DFT results

Formula & Symmetry & Case & expt. & Functional & Remark & Result \\
\hline
Al2ZnO4 & Cmcm & - & Al2ZnO4 (Fd-3m): formation enthalpy -2071 kJ/mol, or -3.0668 eV/atom (298 K) & DFT (LDA) & doubtful: it includes the strain energy of another functional's geometry & enthalpy of formation -2.8 eV atom⁻¹ \\
PtSr4 & P2/m & at the lattice parameters of Ba4Pt & - & DFT-HSE06 & - & density of states within about 0.2 eV of the Fermi energy 0.662 states/eV per atom \\
VRb3O4 & P-43m & - & - & vdW-DF & - & electron effective mass m* 0.74 m0 \\
ReK2RbO4 & I-4 & (001)-plane biaxial strain: -0.8% & - & SevenNet-0 (machine-learned potential) & - & lowest ω_opt(Γ) (< 0 if imaginary) 62.14 cm^-1 \\